First-principles data

gaseous LiMe, name: methyllithium by ωB97M-V//ωB97X-D3(BJ) (remark: more diffuse functions might bind the anion more) → Li 2s character of the excess-electron orbital in the relaxed anion 70 %, fraction of the excess-electron orbital not spanned by the occupied free-atom shells at the anion equilibrium geometry 26 %, root-mean-square (RMS) radius of the orbital occupied by the extra electron in the geometry-optimized anion 3.9 Å